Q: What does HSE06 give for interstitial Mn in diamond cubic Si (Fd-3m) (charge +2, spin 5/2, about Td symmetry, nucleus: Si with 4 Si at 2.35 to 2.43 Å and 1 Mn at 2.48 Å, 2.48 Å from the atom with the most spin, mean of 4 alike) (remark: the isotropic part lacks core polarization)?
A: The A_iso(²⁹Si) is 3.84 MHz and the anisotropic ²⁹Si hyperfine constant b (A∥ = a + 2b) is 0.98 MHz.

Task: estimate the PBEsol on HSE06 geometries result for V_Si-F_i in 4H-SiC (4H polytype, charge 0, spin 3/2, on the hexagonal site of Si, about Cs symmetry, nucleus: Si with 4 C at 1.84 to 1.89 Å, 1.84 Å from the atom with the most spin, mean of 5 alike) (remark: a state with opposed spins is lower; not HSE06's ground state; the isotropic part lacks core polarization).
Answer: A_iso(²⁹Si) 8.76 MHz and anisotropic ²⁹Si hyperfine constant b (A∥ = a + 2b) 0.08 MHz

Q: What does r²SCAN on HSE06 geometries give for Al_Si-C_N in β-Si3N4 (charge +1, spin 1/2, on the N site with 3 Si at a mean 1.73 Å, about C1 symmetry, nucleus: Si with 4 N at 1.67 to 1.96 Å, 2.86 Å from the atom with the most spin) (remark: the isotropic part lacks core polarization)?
A: The A_iso(²⁹Si) is -31.8 MHz and the anisotropic ²⁹Si hyperfine constant b (A∥ = a + 2b) is -3.67 MHz.